Computed values

Q: What does r2SCAN+rVV10 give for Sc$_2$Se$_2$S (space group C2/m)?
A: The formation energy is -2.05 eV per atom.

Q: What does DFT-r2SCAN give for Ba$_2$Cu$_6$P$_5$ (space group I4/mmm)?
A: The formation energy is -0.53 eV per atom.

Q: What does DFT-r2SCAN give for V4Zn5 (space group I4/mmm)?
A: The formation energy is -0.08 eV per atom.

Task: estimate the r2SCAN with spin-orbit coupling in second variation result for tetragonal Mn2YSi2 (space group I4/mmm, tetragonal).
Answer: orbital moment of the most magnetic atom in r2SCAN 0.015 μB